{"formula": "the reaction CH3OH* → CH3O* + H* on Rh(111) precovered with 1.3 acac per nm²", "case": "1.57 nm² cell, acac: acetylacetonate", "xc": "harmonic transition-state theory on optB88-vdW//rev-vdW-DF2", "remark": "the same calculation in rev-vdW-DF2 missed its lab check on clean surfaces' barriers; any barrier to entering the layer is left out", "log10 of the reactive sticking coefficient at 300 °C, neglecting site blocking by the layer": -2.8}
{"formula": "the reaction HCOOH* → CHOH* + O* on Ru(10-15) precovered with 1.2 dmpd per nm²", "case": "1.69 nm² cell, dmpd: 2,4-dimethylpentadienyl", "xc": "harmonic transition-state theory on optB88-vdW//rev-vdW-DF2", "remark": "the same calculation in rev-vdW-DF2 missed its lab check on clean surfaces' barriers; any barrier to entering the layer is left out", "log10 of the reactive sticking coefficient at 300 °C, neglecting site blocking by the layer": -0.2}